DFT results

dried a-SiO2 with strained, exposed Si atoms and 1.4 free OH groups per nm², Al atom (bonded to O and 2 C, and to O of the surface) of intact adsorbed AlMe2(OiPr), surface coverage 0.69 nm⁻²
functional: r2SCAN on r2SCAN+rVV10 geometries
remark: one small patch, and a learned potential made the glass; the surface is metastable, as it has a lower form; at best metastable, as a reacted form is lower
Bader effective charge of aluminum in the ground state: 2.35 e
Bader charge on core-ionised Al, counting the hole's positive charge: 2.53 e
increase in the adsorbate's Bader electron population with the core hole (an overestimate of the charge transfer): 0.14

an adlayer of NO on Al-terminated θ-CuAl2(001), 1.46 nm² cell
functional: rev-vdW-DF2
remark: lies above a mixture of thinner and denser layers in rev-vdW-DF2
work function at a coverage of 2.7 per nm²: 5.39 eV
average net Bader charge on each adsorbate at 2.7 nm^-2: -2.29 e

La- and F-doped o-HfO2 (Pca2₁), La on 6.25% of cation sites and F on 3.12% of anion sites, fully relaxed Hf30La2O62F2 supercell, one special quasi-random structure
functional: r²SCAN
average low-frequency dielectric constant at constant strain: 22.5
static k value along the long a-axis at fixed strain: 19.5
κ along b (static, fixed strain): 24.4
κ along the polar axis c (static, fixed strain): 23.5

trigonal Ni2Al3 [P-3m1], Al–vacancy pair on the Ni sublattice
functional: r2SCAN + transition-state theory with r2SCAN vibrations
remark: this method missed its lab check on diffusion in compounds; a lower path may exist
log10 of the defect diffusivity in the basal plane in cm²/s at 300 °C: -23.0

hexagonal CaCdGe [P-62m], after r2SCAN structural relaxation
functional: PBEsol + Boltzmann transport with a constant mean free path
remark: not checked against measurements
transverse orbital magnetoresistance ratio averaged over three axes for field times mean free path of 100 T nm: 3.4 %
transverse orbital magnetoresistance ratio averaged over three axes for field times mean free path of 1000 T nm: 120 %
ordinary (orbital) longitudinal magnetoresistance averaged over three axes at a field–mean-free-path product of 100 T nm: 0.98 %
ordinary (orbital) longitudinal magnetoresistance averaged over three axes at a field–mean-free-path product of 1000 T nm: 15 %

Si0.5Ge0.5(100)-p(2×2) (clean, asymmetric-dimer model), surface Si atom (bonded to 3 Ge, and to Cl of the adsorbate; 0.5 Å below the adsorbate-free surface's top heavy atom) beside reacted SiHCl3 (split into Cl2HSi (on Ge) and Cl (on Si)), surface coverage 0.82 nm⁻²
functional: r2SCAN ΔSCF on r2SCAN+rVV10 geometries
remark: its lab check passed, but had no case like this; one random arrangement of the alloy; other products may be lower
Si 2p3/2 binding energy (referenced to the vacuum level of the adsorbate-free surface, calibrated to one measured line): 105.04 eV
Si 2p3/2 relative binding energy (substrate line set to zero): 0.84 eV
Si 2p3/2 core-level shift excluding final-state screening, relative to the same line of the substrate: 0.67 eV
Si 2p3/2 final-state shift vs. the substrate line: 0.17 eV

monoclinic HfO2 [P21/c], Sn migration by the interstitial mechanism, path: the lowest for long-range travel along one line, charge 0
functional: r²SCAN
remark: a rival form or path lies close; not checked against measurements
energy barrier to migration with the cell volume changed hydrostatically by -1.5%: 2.280 eV
energy barrier to migration with the cell volume changed hydrostatically by +1.5%: 1.986 eV
migration energy at -2% biaxial strain in the (001) plane: 2.404 eV
migration energy at +2% biaxial strain in the (001) plane: 1.782 eV
Em under [100] uniaxial stress at -1% strain: 2.191 eV
Em under [100] uniaxial stress at +1% strain: 2.090 eV

ZnInGaO4 [R3m], interstitial H
functional: HSE06 + a hydrogenic model with r2SCAN's band mass
remark: a lower state may be missing; the host's gap may be too narrow
charge-state transition level (+/0) referenced to the VBM: 3.01 eV
charge-state transition level (+/0) under the CBM: 0.03 eV

gaseous Sn(O2CH)⁻, triplet, rearranged, anion of: (formato)tin
functional: PBE0-D3(BJ)//ωB97X-D3(BJ)
remark: the singlet is spin-contaminated, so the true gap is probably about twice this
singlet–triplet electronic energy gap (ES − ET): 0.23 eV

H at the Ru(0001)/N-terminated wurtzite AlN(000-1) coincidence interface, areal solute density 1/0.76 nm⁻², commensurate 4:3 surface cells, θ = 30°, ε(AlN) = 0.5%, 0.5%
functional: r²SCAN
remark: not checked against measurements; an idealized interface, with no sites tried inside the AlN
E_seg at the most stable segregation site, relative to an interstitial site in bulk Ru (negative if bound): -0.07 eV

orthorhombic RuSb [Pnma], r2SCAN cell and atomic positions, with c > a > b
functional: r2SCAN + Boltzmann transport with a constant mean free path
remark: not checked against measurements
transverse orbital magnetoresistance ratio averaged over three axes for field times mean free path of 100 T nm: 1.3 %
transverse orbital magnetoresistance ratio averaged over three axes for field times mean free path of 1000 T nm: 32 %
ordinary (orbital) longitudinal magnetoresistance averaged over three axes at a field–mean-free-path product of 100 T nm: 0.58 %
ordinary (orbital) longitudinal magnetoresistance averaged over three axes at a field–mean-free-path product of 1000 T nm: 15 %

tetragonal Ta2Si [I4/mcm], Ta vacancy defect (v_Ta)
functional: LAK + defect scattering theory
remark: not checked against measurements; spin-orbit coupling would change it
Tr(Δρ0)/(3c) (c → 0): 59.1 μΩ cm per at.%

the reaction (CH3)2NNH2* → N(CH3)2* + NH2* on Mo/N-terminated β-Mo2N(001)
functional: harmonic transition-state theory on optB88-vdW//rev-vdW-DF2
remark: the same calculation in rev-vdW-DF2 missed its lab check on barriers
log10(kf/s⁻¹) at 200 °C: 11.9
log10(kf/s⁻¹) at 300 °C: 12.2
log10(kf/s⁻¹) at 400 °C: 12.3
log10 kb (s⁻¹ per site, unit coverages) at 300 °C: -5.2
common logarithm of the reaction probability per molecule striking the surface from the gas at 300 °C: 0.0

wurtzite GaN with B on 16.7% of the cation sites, stress-free, one quasi-random Ga40B8N48 cell
functional: PBEsol
remark: not checked against measurements
longitudinal acoustic velocity along c (open circuit): 7.72 km/s

gaseous Co(SiH3)(CO)3⁺, doublet, cation of: tricarbonyl(silyl)cobalt
functional: ωB97X-D3(BJ)
minimum Hirshfeld spin population on a single CO ligand: -0.03
highest Hirshfeld spin population among the CO ligands: -0.01

CO adlayer on the Al/Rh-terminated RhAl(110) surface, surface cell area 1.01 nm²
functional: rev-vdW-DF2
work function at a coverage of 1.0 per nm²: 5.16 eV
average net Bader charge on each adsorbate at 1.0 nm^-2: -0.19 e
work function at a coverage of 4.0 per nm²: 5.33 eV
average net Bader charge on each adsorbate at 4.0 nm^-2: -0.19 e
work function at a coverage of 5.9 per nm²: 5.34 eV
average net Bader charge on each adsorbate at 5.9 nm^-2: -0.18 e